DFT results

We ran PBEsol on Al<sub>4</sub>InP<sub>2</sub>Sb<sub>3</sub> (space group Imm2) and found that its theoretical electronic band gap is 0.71 eV.
We ran r²SCAN on As substituting for Sn in Zr5Sn3Si (space group P63/mcm) (1 in 12) and found that its substitution energy E<sub>sub</sub> is -0.87 eV.